DFT results

DFT-PBEsol run on VO2(R) finished: density of states within about 0.4 eV of the Fermi level = 0.536 states/eV per atom, spin polarisation near the Fermi level = 70.66 %, largest spin moment on one atom = 0.795 μB
DFT-PBE run on Ta3Nb2C5 (R-3m), Hf substituting for Ta (site 1 of 2), 16.7% Hf finished: density of states within about 0.4 eV of the Fermi level = 0.327 states/eV per atom
optB88-vdW run on GeSiCSn (R3m, no. 160), neutral Ge on the Si site, -2% biaxial strain in the (0001) plane of the ordered structure, 28-atom supercell finished: density of states within about 0.4 eV of the Fermi level = 0.053 states/eV per atom
DFT-r2SCAN run on HfTa2Si6 (C222) finished: density of states within about 0.4 eV of the Fermi level = 0.216 states/eV per atom
DFT-PBEsol run on TiCuAl4 (I-4m2, no. 119) finished: density of states within about 0.4 eV of the Fermi level = 0.452 states/eV per atom
PBE+D3(BJ) run on Hf4S2Se3Te3 (P3m1), Ta substituting for Hf (site 3 of 4), 1 in 12 (remark: doubtful) finished: density of states within about 0.4 eV of the Fermi level = 0.257 states/eV per atom
DFT-r2SCAN run on RuIr2NiSi8 (Cmmm, no. 65), Ga substituting for Ir, site fraction 1/4 finished: density of states within about 0.4 eV of the Fermi level = 0.259 states/eV per atom
DFT-PBEsol run on Nb4VS8 (P63/mmc, no. 194), neutral native S interstitial, simulation box of 26 atoms finished: density of states within about 0.4 eV of the Fermi level = 0.268 states/eV per atom, spin polarisation near the Fermi level = 40.94 %, net spin moment of the cell = 2.266 μB, largest spin moment on one atom = 1.387 μB